Computed values

At the r²SCAN+rVV10 level, Bi3La10Te3 (P-62m, hexagonal) shows a Bi 6p PDOS per atom integrated over occupied states of 3.5, a bismuth 6p band centre (filled states only, Fermi level at zero) of -2.48 eV, a Te 5s PDOS per atom integrated over occupied states of 1.6, a tellurium 5s band centre (filled states only, Fermi level at zero) of -12.10 eV, a Te 5p PDOS per atom integrated over occupied states of 4.2 and a tellurium 5p band centre (filled states only, Fermi level at zero) of -4.00 eV. At the r2SCAN level, Zn2Cu3Ca4As5 (P63/mmc, hexagonal) shows an As 4p PDOS per atom integrated over occupied states of 4.8 and a centre of gravity of the occupied As 4p states with respect to the top of the valence band of -3.57 eV. At the r²SCAN+rVV10 level, Rb2PbCeS4 (P2/m) shows a Ce 4f PDOS per atom integrated over occupied states of 1.0, a centre of gravity of the occupied Ce 4f states with respect to the top of the valence band of -1.14 eV, a S 3p PDOS per atom integrated over occupied states of 4.8 and a centre of gravity of the occupied S 3p states with respect to the top of the valence band of -1.81 eV. At the r2SCAN level, K2Hg3IrO6 (C2/m) shows a K 3p PDOS per atom integrated over occupied states of 5.9, a potassium 3p band centre (filled states only, Fermi level at zero) of -13.04 eV, a Hg 5d PDOS per atom integrated over occupied states of 9.9, a mercury 5d band centre (filled states only, Fermi level at zero) of -6.54 eV, an Ir 5d PDOS per atom integrated over occupied states of 6.4 and an iridium 5d band centre (filled states only, Fermi level at zero) of -3.88 eV. According to r²SCAN+U, CrAgP2O7 (P21/c, monoclinic) has an O 2p PDOS per atom integrated over occupied states of 5.0 and a centre of gravity of the occupied O 2p states with respect to the top of the valence band of -4.04 eV. At the r2SCAN level, Ni5HoGe3 (Pnma, orthorhombic) shows a Ge 4p PDOS per atom integrated over occupied states of 3.1 and a germanium 4p band centre (filled states only, Fermi level at zero) of -4.06 eV. According to r2SCAN, Sc6AsS4 (Cmcm, orthorhombic) has a Sc 3d PDOS per atom integrated over occupied states of 2.0, a scandium 3d band centre (filled states only, Fermi level at zero) of -2.84 eV, an As 4s PDOS per atom integrated over occupied states of 1.6, an arsenic 4s band centre (filled states only, Fermi level at zero) of -11.60 eV, an As 4p PDOS per atom integrated over occupied states of 4.1 and an arsenic 4p band centre (filled states only, Fermi level at zero) of -3.57 eV. At the r2SCAN level, ZnHg3Rb2F12 (R-3m, rhombohedral) shows a Rb 4p PDOS per atom integrated over occupied states of 6.0, a rubidium 4p band centre (filled states only, Fermi level at zero) of -8.55 eV, a Hg 5d PDOS per atom integrated over occupied states of 9.7, a mercury 5d band centre (filled states only, Fermi level at zero) of -4.59 eV, a Zn 3d PDOS per atom integrated over occupied states of 9.8 and a zinc 3d band centre (filled states only, Fermi level at zero) of -3.93 eV. According to r2SCAN, Ag2Mg2AsO6 (C2/m) has an O 2p PDOS per atom integrated over occupied states of 5.1 and an oxygen 2p band centre (filled states only, Fermi level at zero) of -3.07 eV. At the r2SCAN level, Zn4VTi3 (Pmmm, orthorhombic) shows a Ti 3d PDOS per atom integrated over occupied states of 3.2, a titanium 3d band centre (filled states only, Fermi level at zero) of -1.47 eV, a V 3d PDOS per atom integrated over occupied states of 4.1, a vanadium 3d band centre (filled states only, Fermi level at zero) of -1.56 eV, a Zn 3d PDOS per atom integrated over occupied states of 9.9 and a zinc 3d band centre (filled states only, Fermi level at zero) of -7.24 eV. At the r²SCAN+rVV10 level, TiLaTlO4 (P4/nmm, tetragonal) shows a Tl 6s PDOS per atom integrated over occupied states of 1.7, a centre of gravity of the occupied Tl 6s states with respect to the top of the valence band of -3.45 eV, a Tl 6p PDOS per atom integrated over occupied states of 0.7, a centre of gravity of the occupied Tl 6p states with respect to the top of the valence band of -3.40 eV, a La 5d PDOS per atom integrated over occupied states of 1.2 and a centre of gravity of the occupied La 5d states with respect to the top of the valence band of -2.31 eV. According to r²SCAN+rVV10, Am2Cs3Cl8 (P-1, triclinic) has a Cs 5p PDOS per atom integrated over occupied states of 6.0, a cesium 5p band centre (filled states only, Fermi level at zero) of -8.80 eV, an Am 6d PDOS per atom integrated over occupied states of 1.5, an Am 5f PDOS per atom integrated over occupied states of 6.6, an americium 5f band centre (filled states only, Fermi level at zero) of -0.60 eV and a Cl 3p PDOS per atom integrated over occupied states of 5.5. According to r2SCAN, IrRuBaB2 (I-4m2, tetragonal) has a B 2p PDOS per atom integrated over occupied states of 2.5 and a boron 2p band centre (filled states only, Fermi level at zero) of -3.83 eV. At the r2SCAN level, La3In3Ga (C2/m) shows an In 5p PDOS per atom integrated over occupied states of 2.1, an indium 5p band centre (filled states only, Fermi level at zero) of -1.68 eV, a Ga 4s PDOS per atom integrated over occupied states of 1.1, a gallium 4s band centre (filled states only, Fermi level at zero) of -6.34 eV, a Ga 4p PDOS per atom integrated over occupied states of 2.2 and a gallium 4p band centre (filled states only, Fermi level at zero) of -2.46 eV. At the r²SCAN+rVV10 level, Bi2AuBa7O2 (I4/mmm, tetragonal) shows a Bi 6p PDOS per atom integrated over occupied states of 4.8, a bismuth 6p band centre (filled states only, Fermi level at zero) of -1.97 eV, an O 2p PDOS per atom integrated over occupied states of 5.3 and an oxygen 2p band centre (filled states only, Fermi level at zero) of -4.02 eV. According to r2SCAN, Mg6ScY (P4/mmm, tetragonal) has an Y 4d PDOS per atom integrated over occupied states of 3.1, an yttrium 4d band centre (filled states only, Fermi level at zero) of -1.38 eV, a Sc 3d PDOS per atom integrated over occupied states of 2.3 and a scandium 3d band centre (filled states only, Fermi level at zero) of -1.17 eV. According to r2SCAN, LaGdCu2O4 (P-3m1) has a Gd 4f PDOS per atom integrated over occupied states of 7.1, a centre of gravity of the occupied Gd 4f states with respect to the top of the valence band of -3.54 eV, a Cu 3d PDOS per atom integrated over occupied states of 9.5, a centre of gravity of the occupied Cu 3d states with respect to the top of the valence band of -1.04 eV, an O 2p PDOS per atom integrated over occupied states of 4.9 and a centre of gravity of the occupied O 2p states with respect to the top of the valence band of -3.29 eV. According to r2SCAN, AgCu4Pd5 (P4/mmm, tetragonal) has a Pd 4d PDOS per atom integrated over occupied states of 9.5, a palladium 4d band centre (filled states only, Fermi level at zero) of -2.26 eV, a Cu 3d PDOS per atom integrated over occupied states of 9.8, a copper 3d band centre (filled states only, Fermi level at zero) of -1.94 eV, an Ag 4d PDOS per atom integrated over occupied states of 9.8 and a silver 4d band centre (filled states only, Fermi level at zero) of -4.07 eV. According to r2SCAN, TaNb3N (P2/m) has a Ta 5d PDOS per atom integrated over occupied states of 3.9, a tantalum 5d band centre (filled states only, Fermi level at zero) of -1.76 eV, a Nb 4d PDOS per atom integrated over occupied states of 4.0, a niobium 4d band centre (filled states only, Fermi level at zero) of -2.34 eV, a N 2p PDOS per atom integrated over occupied states of 4.0 and a nitrogen 2p band centre (filled states only, Fermi level at zero) of -5.99 eV. According to r2SCAN, CoLa2C4 (Ibam, orthorhombic) has a La 5d PDOS per atom integrated over occupied states of 1.8, a lanthanum 5d band centre (filled states only, Fermi level at zero) of -3.31 eV, a La 4f PDOS per atom integrated over occupied states of 0.2, a lanthanum 4f band centre (filled states only, Fermi level at zero) of -2.44 eV, a Co 3d PDOS per atom integrated over occupied states of 7.7 and a cobalt 3d band centre (filled states only, Fermi level at zero) of -2.17 eV. At the r2SCAN level, SmNaP4O12 (P21/c, monoclinic) shows a Sm 5d PDOS per atom integrated over occupied states of 1.1, a centre of gravity of the occupied Sm 5d states with respect to the top of the valence band of -3.40 eV, a P 3p PDOS per atom integrated over occupied states of 1.1, a centre of gravity of the occupied P 3p states with respect to the top of the valence band of -5.50 eV, an O 2p PDOS per atom integrated over occupied states of 5.0 and a centre of gravity of the occupied O 2p states with respect to the top of the valence band of -2.63 eV. At the r2SCAN level, ZnSrKF6 (Imma, orthorhombic) shows a K 3p PDOS per atom integrated over occupied states of 6.0, a centre of gravity of the occupied K 3p states with respect to the top of the valence band of -9.60 eV, a Zn 3d PDOS per atom integrated over occupied states of 9.7, a centre of gravity of the occupied Zn 3d states with respect to the top of the valence band of -4.59 eV, a F 2p PDOS per atom integrated over occupied states of 5.7 and a centre of gravity of the occupied F 2p states with respect to the top of the valence band of -1.53 eV. At the r2SCAN level, Al4Ru5Hf (P4/mmm, tetragonal) shows a Hf 5d PDOS per atom integrated over occupied states of 2.8, a hafnium 5d band centre (filled states only, Fermi level at zero) of -2.71 eV, a Ru 4d PDOS per atom integrated over occupied states of 7.5, a ruthenium 4d band centre (filled states only, Fermi level at zero) of -2.11 eV, an Al 3p PDOS per atom integrated over occupied states of 2.0 and an aluminum 3p band centre (filled states only, Fermi level at zero) of -3.56 eV. At the r2SCAN level, Ti2Mg (Cmcm, orthorhombic) shows a Ti 3d PDOS per atom integrated over occupied states of 3.0 and a titanium 3d band centre (filled states only, Fermi level at zero) of -1.17 eV. According to r2SCAN, UCsBS4 (P21/m, monoclinic) has a Cs 5p PDOS per atom integrated over occupied states of 6.0, a centre of gravity of the occupied Cs 5p states with respect to the top of the valence band of -8.46 eV, a U 6d PDOS per atom integrated over occupied states of 2.2, a U 5f PDOS per atom integrated over occupied states of 2.9, a centre of gravity of the occupied U 5f states with respect to the top of the valence band of -0.66 eV and a B 2p PDOS per atom integrated over occupied states of 2.3. At the r2SCAN level, IrRh2Fe (Cmmm, orthorhombic) shows a Fe 3d PDOS per atom integrated over occupied states of 6.4, an iron 3d band centre (filled states only, Fermi level at zero) of -3.69 eV, a Rh 4d PDOS per atom integrated over occupied states of 8.3, a rhodium 4d band centre (filled states only, Fermi level at zero) of -3.07 eV, an Ir 5d PDOS per atom integrated over occupied states of 7.9 and an iridium 5d band centre (filled states only, Fermi level at zero) of -3.60 eV. According to r²SCAN+rVV10, CrGeOS (Amm2, orthorhombic) has an O 2p PDOS per atom integrated over occupied states of 4.9, an oxygen 2p band centre (filled states only, Fermi level at zero) of -5.02 eV, a S 3p PDOS per atom integrated over occupied states of 4.4 and a sulfur 3p band centre (filled states only, Fermi level at zero) of -4.07 eV. At the r2SCAN level, La3Ga5Al6 (Pmmn) shows a Ga 4p PDOS per atom integrated over occupied states of 2.2, a gallium 4p band centre (filled states only, Fermi level at zero) of -3.03 eV, an Al 3p PDOS per atom integrated over occupied states of 2.0 and an aluminum 3p band centre (filled states only, Fermi level at zero) of -3.72 eV. According to r2SCAN, Cu3Ir2Hf4 (P-3m1, trigonal) has a Hf 5d PDOS per atom integrated over occupied states of 3.1, a hafnium 5d band centre (filled states only, Fermi level at zero) of -2.89 eV, an Ir 5d PDOS per atom integrated over occupied states of 8.0, an iridium 5d band centre (filled states only, Fermi level at zero) of -3.62 eV, a Cu 3d PDOS per atom integrated over occupied states of 9.7 and a copper 3d band centre (filled states only, Fermi level at zero) of -3.28 eV. According to r2SCAN, Bi2La2OS4F (P-4m2, tetragonal) has a Bi 6p PDOS per atom integrated over occupied states of 2.0, a bismuth 6p band centre (filled states only, Fermi level at zero) of -4.32 eV, an O 2p PDOS per atom integrated over occupied states of 4.8, an oxygen 2p band centre (filled states only, Fermi level at zero) of -4.28 eV, a S 3p PDOS per atom integrated over occupied states of 4.6 and a sulfur 3p band centre (filled states only, Fermi level at zero) of -3.94 eV. At the r²SCAN+rVV10 level, NiC6N2H4Br2 (Pmc21, orthorhombic) shows a H 1s PDOS per atom integrated over occupied states of 0.6, a centre of gravity of the occupied H 1s states with respect to the top of the valence band of -6.53 eV, a Br 4p PDOS per atom integrated over occupied states of 5.6 and a centre of gravity of the occupied Br 4p states with respect to the top of the valence band of -1.76 eV. At the r²SCAN+U level, MnAlO(PO4) (P21/c) shows a Mn 3d PDOS per atom integrated over occupied states of 5.2, a centre of gravity of the occupied Mn 3d states with respect to the top of the valence band of -2.34 eV, an Al 3p PDOS per atom integrated over occupied states of 0.7, a centre of gravity of the occupied Al 3p states with respect to the top of the valence band of -5.26 eV, a P 3p PDOS per atom integrated over occupied states of 1.0 and a centre of gravity of the occupied P 3p states with respect to the top of the valence band of -6.70 eV.